First-principles data

| Crystal | Space group | Theory | Heat of formation [eV atom⁻¹] |
|---|---|---|---|
| RbMgSb | P4/nmm, tetragonal | PBEsol+D3(BJ) | -0.66 |